At the r²SCAN+rVV10 level, amorphous hafnium silicon oxynitride (Si/(Hf+Si) = 0.38, N/(N+O) = 0.37) (remark: a learned potential made the glass) shows a harmonic vibrational heat capacity per unit mass at 100 K of 0.124 kJ/(kg K), a harmonic vibrational heat capacity per unit mass at 150 K of 0.186 kJ/(kg K), a harmonic vibrational heat capacity per unit mass at 200 K of 0.238 kJ/(kg K), a harmonic vibrational heat capacity per unit mass at 250 K of 0.279 kJ/(kg K), a harmonic vibrational heat capacity per unit mass at 300 K of 0.312 kJ/(kg K) and a harmonic vibrational heat capacity per unit mass at 400 K of 0.358 kJ/(kg K).
At the r²SCAN+rVV10 level, amorphous As21Ge15Te64 (remark: a learned potential made the glass) shows a harmonic vibrational heat capacity per unit mass at 500 K of 0.228 kJ/(kg K) and a harmonic vibrational heat capacity per unit mass at 600 K of 0.228 kJ/(kg K).